{"formula": "Zn6SSe3Te2", "sg": "P3m1", "case": "at 4.5 gigapascals", "xc": "HSE06@PBE", "calculated electronic band gap [eV]": 1.31}